{"compound": "CaKPO₄", "space_group": "P2₁/c", "method": "r2SCAN", "m_e* [m_e]": 0.58}
{"compound": "TaKO₃", "space_group": "Pnma", "system": "under an applied pressure of 3 GPa", "measured": "TaKO3 (Pm-3m): electron mass = 0.5 m_e (density-of-states, degenerate n-type, Schottky barrier tunnelling)", "method": "GLLB-SC", "m_e* [m_e]": 1.32}
{"compound": "C18H24N2O4", "space_group": "P-1", "system": "at 2 GPa", "method": "GLLB-SC", "remark": "doubtful", "m_e* [m_e]": 1.26}
{"compound": "Be₄Cd₂Se₃S₃", "space_group": "P1", "method": "PBEsol", "remark": "doubtful", "m_e* [m_e]": 0.42}